DFT results

formula, symmetry, system, theory, remark, result
ordered Ge0.75Sn0.25, "P-4m2, #115", "+2% (100) biaxial strain, out-of-plane dimension fixed", GFN1-xTB (tight binding), -, energy difference ΔE with respect to the unstrained lattice 9.704 meV atom⁻¹; ⟨σ∥⟩ (tension positive) 2.805 GPa
NbZr2Sr3O9, "P-3m1, #164", [11-20] axis strained uniaxially by +1.5%, DFT-PBE, -, a-axis lattice constant 5.854 Å; cell parameter along the c axis 7.121 Å; ρ 5.311 g/cc; mean transverse strain ε_trans -0.460 %
cubic Li3Bi, Fm-3m, -, DFT (LDA), -, bulk elastic modulus 33 GPa
In2Te3, -, "2D sheet, using the Sb2Te3 cell parameters", DFT-PBE, -, electron affinity χ 3.9 eV
B2 NiAl, Pm-3m, -, DFT-PBEsol, -, "near-Fermi-level density of states (DOS, window half-width ≈ 0.2 eV) 0.422 states/eV per atom; mean Fermi velocity ⟨vF⟩ 6.967 10⁵ m/s"
GeSn2N4, P21/m, +2% uniaxial strain along [001], DFT-PBEsol, -, computed energy gap 0.5 eV
GeSnO2, P21/m, at 9 GPa, DFT (LDA), -, "near-Fermi-level density of states (DOS, window half-width ≈ 0.2 eV) 0.057 states/eV per atom"
Fe2Pd3Co, "Amm2, #38", -, WC, -, computed energy gap 0.0 eV
ordered Sn0.125Si0.875, "P-43m, #215", -, DFT (LDA), doubtful: the gap is so narrow that the bands may be crossed or inverted, computed Eg^dir 0.083 eV
Ti5CN4, "C2/m, #12", -, WC, -, "near-Fermi-level density of states (DOS, window half-width ≈ 0.2 eV) 0.357 states/eV per atom"
MoTi4CN4, "Imm2, #44", -, DFT-PBEsol, doubtful: it includes the strain energy of another functional's geometry, formation energy from the elements -1.4 eV atom⁻¹
SnCuAl2, "P4mm, #99", -, DFT-PBEsol, -, atomic volume 17 A^3/atom